First-principles data

Task: estimate the optB88-vdW//r²SCAN+rVV10 result for the reaction Hf(NMe2)4 → Hf(NMe2)3* + NMe2* (Hf(NMe2)4 = tetrakis(dimethylamido)hafnium) at a full inhibitor layer of acetylacetone (enol) (bound by Hacac → C5H7O2* + ½ H2; 3.3 per nm²), less one molecule per cell, on bare Mo(110) (1.54 nm² cell) (remark: not checked against measurements; an unconfirmed saddle).
Answer: ETS − E(separated reactants) 0.42 eV, activation barrier from the adsorbed state 1.41 eV and ΔETS = ETS(with inhibitor) − ETS(without inhibitor), best site on each surface 3.17 eV

Q: What does PBE0-D3(BJ) on r²SCAN+rVV10 geometries give for the reaction Si-CH3 + HCl → Si-Cl + CH4 of one molecule with one Si-CH3 bond in amorphous hydrogenated silicon carbide (a-SiC:H) containing 42 at.% hydrogen (Si40C44H60 model) (attack at Si in 4-fold C coordination, breaking a typical 1.89 Å bond to C, which has 3 H and 1 Si nearest neighbors and bond angles of 111°, 111° and 112° with that bond) (remark: barely checked against measurements; the glass is a bond-switching model; probably about 0.2 eV too low, to judge by coupled cluster on molecules)?
A: The ΔE‡ (relative to the separated gas molecule and glass) is 1.36 eV and the activation energy relative to the molecule's lowest-energy state next to the bond is 0.78 eV.

Task: estimate the r²SCAN on r²SCAN+rVV10 geometries result for the reaction Si-O + H2 → Si-H + H-O of one molecule with one Si-O bond in amorphous fluorinated silicon oxide (SiOF) with 7 at.% fluorine (simulation cell Si36F8O68) (scission of a representative 1.62 Å bond, with 4 O around the attacked silicon and 2 Si subtending 150° at the leaving oxygen) (remark: barely checked against measurements; the glass is a bond-switching model; probably about 0.2 eV too low, to judge by coupled cluster on molecules).
Answer: ΔE‡ (relative to the separated gas molecule and glass) 2.73 eV and activation energy relative to the molecule's lowest-energy state next to the bond 2.78 eV

Task: estimate the optB88-vdW//r²SCAN+rVV10 result for the reaction [C5H7O2]* + MoO2Cl2 → Cl* + [C5H7O2]MoO2Cl* at a full inhibitor layer of acetylacetone (enol) (bound by Hacac + OH* → C5H7O2* + H2O; 2.0 per nm²), less one molecule per cell, on amorphous TiO2 with 4.1 OH/nm² (surface cell area 1.46 nm²) (remark: not checked against measurements; one patch of a glass that a learned potential made).
Answer: ETS − E(separated reactants) -0.03 eV, activation barrier from the adsorbed state 1.04 eV and energy of the adsorbed products relative to the separated reactants -0.83 eV

Q: What does HSE06-D3(BJ)//r²SCAN+rVV10 give for the reaction Hf(NMe2)4 → HfC8H24N4(H)* (in which the surface's O-H bond parts, with what it took from the surface in brackets; Hf(NMe2)4 = tetrakis(dimethylamido)hafnium) at a full inhibitor layer of hexanethiol (bound by HexSH + OH* → C6H13S* + H2O; 4.2 per nm²), less one molecule per cell, on amorphous HfO2 with 6.7 OH/nm² (surface cell area 1.19 nm²) (remark: not checked against measurements; from a constrained structure, not a true saddle; one patch of a glass that a learned potential made; the reference layer relaxed to a lower form; the top may be a constrained point on the way into the layer)?
A: The ETS − E(separated reactants) is -0.42 eV and the ΔETS = ETS(with inhibitor) − ETS(without inhibitor), best site on each surface is 2.06 eV.

Task: estimate the optB88-vdW//r²SCAN+rVV10 result for the reaction HfCpCl3 → C5H4Cl3Hf* + H* (by C-H scission; HfCpCl3 = trichloro(cyclopentadienyl)hafnium) on pristine Ru(0001) (surface cell area 1.01 nm²) (remark: r2SCAN+rVV10 missed its lab check on barriers).
Answer: ETS − E(separated reactants) -1.73 eV

Task: estimate the r²SCAN+rVV10 result for the reaction Mo(PhEt)2 → C16H19Mo* + H* (by C-H scission; Mo(PhEt)2 = bis(ethylbenzene)molybdenum) at a full inhibitor layer of aniline (bound by aniline → C6H6N* + ½ H2; 2.0 per nm²), less one molecule per cell, on bare W(110) (1.48 nm² cell) (remark: not checked against measurements; a structure isn't fully relaxed).
Answer: ETS − E(separated reactants) -3.15 eV, ΔETS = ETS(with inhibitor) − ETS(without inhibitor), best site on each surface 0.75 eV and energy of the adsorbed products relative to the separated reactants -3.59 eV

Q: What does HSE06-D3(BJ)//r²SCAN+rVV10 give for the reaction Ru(tmm)(CO)3 → Ru(tmm)(CO)2* + CO (Ru(tmm)(CO)3 = tricarbonyl(trimethylenemethane)ruthenium) at a full inhibitor layer of CF3COOH (bound by CF3COOH + OH* → C2O2F3* + H2O; 3.4 per nm²) on amorphous SiO2 with 4.1 OH/nm² (surface cell area 1.45 nm²) (remark: not checked against measurements; an unconfirmed saddle; one patch of a glass that a learned potential made; the slab has a lower form)?
A: The ETS − E(separated reactants) is 1.80 eV, the activation barrier from the adsorbed state is 2.32 eV and the ΔETS = ETS(with inhibitor) − ETS(without inhibitor), best site on each surface is 0.86 eV.

Task: estimate the optB88-vdW//r²SCAN+rVV10 result for the reaction MoO2Cl2 → MoO2Cl* + Cl* at a full inhibitor layer of 3-hexyne (bound by hexyne → C6H9* + ½ H2; 2.8 per nm²), less one molecule per cell, on pristine TiN(100) (surface cell area 1.78 nm²) (remark: not checked against measurements; its electronic state is in doubt).
Answer: ETS − E(separated reactants) -3.16 eV, activation barrier from the adsorbed state 0.63 eV, ΔETS = ETS(with inhibitor) − ETS(without inhibitor), best site on each surface 0.32 eV and energy of the adsorbed products relative to the separated reactants -3.17 eV

Q: What does r²SCAN+rVV10 give for the reaction P=O + HF → P(F)-OH of one molecule with one P=O bond in borophosphosilicate glass with a 3:2:14 molar ratio of boron to phosphorus to silicon (model composition Si28B6P4O75) (at one 1.45 Å bond picked as typical, with the attacked P bonded to O at 1.45, O at 1.57, O at 1.57 and O at 1.58 Å, and the double bond's O to P at 1.45 Å, the 1st of 2 such) (remark: barely checked against measurements; the glass is a bond-switching model; probably about 0.2 eV too low, to judge by coupled cluster on molecules)?
A: The ΔE‡ (relative to the separated gas molecule and glass) is 0.28 eV and the activation energy relative to the molecule's lowest-energy state next to the bond is 0.98 eV.

Q: What does ωB97M-V//r²SCAN+rVV10 give for the reaction [C4H9S]* + Ru(EtCp)2 → EtCp* + [C4H9S]Ru(EtCp)* (Ru(EtCp)2 = bis(ethylcyclopentadienyl)ruthenium) at a full inhibitor layer of butanethiol (bound by BuSH + OH* → C4H9S* + H2O; 3.0 per nm²), less one molecule per cell, on hydroxylated monoclinic ZrO2(-111), with 4.5 bridging OH per nm² (1.33 nm² cell) (remark: not checked against measurements; from a constrained structure, not a true saddle)?
A: The ETS − E(separated reactants) is 1.14 eV and the activation barrier from the adsorbed state is 2.39 eV.

Q: What does r²SCAN on r²SCAN+rVV10 geometries give for the reaction Si-C + H2O → Si-OH + H-C of one molecule with one Si-C bond in amorphous Si40O40N18C10H14 cell representing SiOCN with 11 at.% H (for cleavage of one typical 1.88 Å bond between the Si under attack (bound to 2 O, 1 N, 1 C) and the departing C (bound to 2 H, 2 Si, at 106°, 106° and 129° to that bond)) (remark: barely checked against measurements; the glass is a bond-switching model; probably about 0.2 eV too low, to judge by coupled cluster on molecules)?
A: The ΔE‡ (relative to the separated gas molecule and glass) is 1.87 eV and the activation energy relative to the molecule's lowest-energy state next to the bond is 2.09 eV.